Simulation summary

crystal & symmetry & system & method & E$_{strain}$ [meV atom⁻¹] & tension-positive uniaxial stress [GPa] \\
\hline
ordered W$_{0.5}$Mo$_{0.5}$SeTe & P3m1 & +1.6% strain along [1$\bar{1}$00], no Poisson relaxation & rev-vdW-DF2 & 2.598 & 2.337 \\